Compound	Symmetry	System	Method	Result
Mg2CdZnS4	Cm	at 6 GPa	PBEsol	hole mass (harmonic mean over directions) 0.488 m_e
orthorhombic Cu₅Fe	#65	-	BLYP	net moment 0.43 μB/atom
monoclinic C₇H₃F₂As	#11	-	evGW0@r²SCAN	calculated smallest direct gap 4.701 eV
spinel ZnGa₂O₄	-	+0.5% equibiaxial strain in (001)	M08-HX	calculated band gap 7.95 eV
orthorhombic SnPb₃	#59	-	PBEsol	volume 39.6 Å³/atom
La2P	I4/mmm	-0.75% biaxial strain in the (001) plane	r2SCAN	volume 27.1 Å³/atom
orthorhombic Ta₄CoNi₃Si₄	#25	-	PET-OMat-S (machine-learned potential)	energy of formation -0.25 eV/atom
hexagonal Mg₂RuIn	#194	-	PET-OMAD-S (machine-learned potential)	volume 19.0 Å³/atom